{"compound": "B2 VRu", "space_group": "Pm-3m", "system": "+2% biaxial strain in the (001) plane", "method": "DFT-PBE", "density of states N(E) averaged over approximately EF ± 0.2 eV [states/eV per atom]": 1.688, "mean magnitude of the group velocity on the Fermi surface [10⁵ m/s]": 2.818, "energy relative to the unstrained structure [meV per atom]": 8.942, "mean in-plane normal stress in the tension-positive convention [GPa]": 4.705}
{"compound": "C15b Laves phase MgCu4Sn", "method": "DFT-PBEsol", "remark": "doubtful", "density of states N(E) averaged over approximately EF ± 0.2 eV [states/eV per atom]": 0.142}
{"compound": "NbRh", "space_group": "Pmma, #51", "system": "+2% strain applied along the [010] axis", "method": "SCAN", "density of states N(E) averaged over approximately EF ± 0.2 eV [states/eV per atom]": 0.974, "mean magnitude of the group velocity on the Fermi surface [10⁵ m/s]": 3.993}
{"compound": "SrAg2Ge2", "space_group": "I4/mmm, #139", "method": "optB88-vdW", "density of states N(E) averaged over approximately EF ± 0.2 eV [states/eV per atom]": 0.321}
{"compound": "ScBN2", "space_group": "P-6m2, #187", "system": "in the AlBN2 lattice", "method": "DFT-r2SCAN", "density of states N(E) averaged over approximately EF ± 0.2 eV [states/eV per atom]": 0.386, "mean magnitude of the group velocity on the Fermi surface [10⁵ m/s]": 2.500}
{"compound": "TaCrP8", "space_group": "C2, #5", "method": "DFT-PBE", "density of states N(E) averaged over approximately EF ± 0.2 eV [states/eV per atom]": 0.257}
{"compound": "Ga3RuC4", "space_group": "Immm, #71", "method": "DFT (LDA)", "density of states N(E) averaged over approximately EF ± 0.2 eV [states/eV per atom]": 0.176}
{"compound": "rock-salt YSe", "space_group": "Fm-3m", "method": "SCAN", "density of states N(E) averaged over approximately EF ± 0.2 eV [states/eV per atom]": 0.483, "mean magnitude of the group velocity on the Fermi surface [10⁵ m/s]": 8.781}
{"compound": "Ir2NiGe2Si", "space_group": "P3m1, #156", "method": "DFT-r2SCAN", "density of states N(E) averaged over approximately EF ± 0.2 eV [states/eV per atom]": 0.520}
{"compound": "Sn4As3", "space_group": "R-3m", "method": "DFT-r2SCAN", "remark": "doubtful", "density of states N(E) averaged over approximately EF ± 0.2 eV [states/eV per atom]": 0.311}
{"compound": "RbLaSn2S6", "space_group": "P4/mmm, #123", "method": "DFT-r2SCAN", "density of states N(E) averaged over approximately EF ± 0.2 eV [states/eV per atom]": 0.150}
{"compound": "BiVS4", "space_group": "P2/m, #10", "system": "biaxially strained by +1% in the (100) plane", "method": "DFT (LDA)", "density of states N(E) averaged over approximately EF ± 0.2 eV [states/eV per atom]": 0.368}
{"compound": "HfTaCSi", "space_group": "R3m", "system": "on the lattice of HfWCSi", "method": "DFT-PBEsol", "density of states N(E) averaged over approximately EF ± 0.2 eV [states/eV per atom]": 0.702, "mean magnitude of the group velocity on the Fermi surface [10⁵ m/s]": 3.576}
{"compound": "CoAl7", "space_group": "P2/m", "method": "DFT-PBEsol", "density of states N(E) averaged over approximately EF ± 0.2 eV [states/eV per atom]": 0.470}
{"compound": "tungsten semicarbide", "space_group": "P-31m, #162", "method": "DFT (LDA)", "density of states N(E) averaged over approximately EF ± 0.2 eV [states/eV per atom]": 0.576}
{"compound": "ordered Hf0.5Zr0.5N", "space_group": "C2/m, #12", "system": "-1.2% strain applied along the [010] axis", "method": "DFT-PBE", "density of states N(E) averaged over approximately EF ± 0.2 eV [states/eV per atom]": 0.312, "energy relative to the unstrained structure [meV per atom]": 1.831, "tension-positive uniaxial stress [GPa]": -4.222}
{"compound": "Nb2CN", "space_group": "P3m1, #156", "method": "WC", "density of states N(E) averaged over approximately EF ± 0.2 eV [states/eV per atom]": 0.703, "mean magnitude of the group velocity on the Fermi surface [10⁵ m/s]": 3.301}
{"compound": "Nb4AsP3", "space_group": "C2", "system": "-1.2% uniaxial strain along [010]", "method": "DFT-PBE", "remark": "doubtful", "density of states N(E) averaged over approximately EF ± 0.2 eV [states/eV per atom]": 0.120}
{"compound": "gold", "method": "DFT-PBE", "density of states N(E) averaged over approximately EF ± 0.2 eV [states/eV per atom]": 0.293, "mean magnitude of the group velocity on the Fermi surface [10⁵ m/s]": 13.28, "Hill shear modulus [GPa]": 19.42, "VRH Young's modulus [GPa]": 55.65, "C11 [GPa]": 153.5, "C12 [GPa]": 131.0, "experimental value": "shear modulus 28.5 GPa (fcc), Young's modulus 79 GPa (fcc), C11 192.44 GPa (single crystal, 296.5 K), C12 157 GPa (fcc, single crystal, 298 K)"}
{"compound": "selenium(IV) oxide", "space_group": "P42/mnm, #136", "method": "DFT (LDA)", "remark": "doubtful", "density of states N(E) averaged over approximately EF ± 0.2 eV [states/eV per atom]": 0.027}
{"compound": "CaPd2As2", "space_group": "I4/mmm, #139", "method": "DFT-PBEsol", "density of states N(E) averaged over approximately EF ± 0.2 eV [states/eV per atom]": 0.392}
{"compound": "W4Ta3", "space_group": "I4mm, #107", "system": "in the W4Mo3 lattice", "method": "DFT-PBEsol", "density of states N(E) averaged over approximately EF ± 0.2 eV [states/eV per atom]": 0.702}
{"compound": "SnReSe4", "space_group": "P3m1, #156", "system": "1 GPa", "method": "DFT (LDA)", "density of states N(E) averaged over approximately EF ± 0.2 eV [states/eV per atom]": 0.574, "spin polarization near the Fermi level [%]": 34.20, "maximum local spin moment [μB]": 0.647}
{"compound": "AuIn2Bi2", "space_group": "I4mm", "method": "DFT-r2SCAN", "density of states N(E) averaged over approximately EF ± 0.2 eV [states/eV per atom]": 0.506}
{"compound": "rock-salt ZrN", "space_group": "Fm-3m", "method": "TPSS", "density of states N(E) averaged over approximately EF ± 0.2 eV [states/eV per atom]": 0.336, "mean magnitude of the group velocity on the Fermi surface [10⁵ m/s]": 10.13}
{"compound": "Ti2NbCN2", "space_group": "Imm2, #44", "method": "DFT (LDA)", "density of states N(E) averaged over approximately EF ± 0.2 eV [states/eV per atom]": 0.368}
{"compound": "Fe4CoPt3", "space_group": "I4/mmm, #139", "system": "+2.4% (001) biaxial strain, out-of-plane dimension fixed", "method": "DFT-r2SCAN", "density of states N(E) averaged over approximately EF ± 0.2 eV [states/eV per atom]": 0.861, "spin polarization near the Fermi level [%]": -69.42, "maximum local spin moment [μB]": 3.255}
{"compound": "FeVSi2", "space_group": "P21, #4", "method": "DFT-r2SCAN", "density of states N(E) averaged over approximately EF ± 0.2 eV [states/eV per atom]": 0.729}
{"compound": "Ti3Mo2Cu5", "space_group": "P3m1", "method": "LDA (VWN)", "density of states N(E) averaged over approximately EF ± 0.2 eV [states/eV per atom]": 0.983}
{"compound": "MnCo6Pt", "space_group": "P4/mmm", "system": "+1.5% biaxial strain in the (100) plane, other dimensions held", "method": "PBE+rVV10L", "remark": "doubtful: the average over energy may be far from the value at the Fermi level itself, and can even change the other way", "density of states N(E) averaged over approximately EF ± 0.2 eV [states/eV per atom]": 1.519, "spin polarization near the Fermi level [%]": -28.16}
{"compound": "Ta2NbGe6", "space_group": "C222, #21", "system": "biaxially strained by +3% in the (010) plane", "method": "WC", "density of states N(E) averaged over approximately EF ± 0.2 eV [states/eV per atom]": 0.398}
{"compound": "V4MoCAs4", "space_group": "P3m1, #156", "method": "DFT-PBE", "density of states N(E) averaged over approximately EF ± 0.2 eV [states/eV per atom]": 0.501}